Simulation summary

According to r²SCAN+D4, Te3SO12 (P-1) has a ρ of 5.27 g/cm³ and an E_compound − E_competing phases of 25 meV atom⁻¹.

At the DFT-r2SCAN level, Fe7AlB6 (No. 38) (remark: the magnetic order is undecided) shows a largest atomic magnetic moment of 2.85 Bohr magnetons, a saturation magnetisation μ_0M_s of 1.01 T, an abs((N_↑ − N_↓)/(N_↑ + N_↓)) at EF of 19 % and an energy change from FM to the most stable non-FM ordering of -9 meV per magnetic atom.

At the DFT-HSE06 level, CsTaW3O12 (R-3) shows a total magnetic moment per atom of 0.00 Bohr magnetons per atom.

According to a learned potential, on a structure that the potential relaxed and DFT didn't, Ti6Pd7Al16 (No. 225) has a MLIP-relaxed volume (no DFT relaxation) of 15.45 Å³ per atom, a formation energy from a machine-learning potential on its own relaxed structure without DFT relaxation of -0.585 eV per atom and a ML-potential decomposition energy (negative if stable, structure relaxed by the potential and not by DFT) of 96 meV atom⁻¹.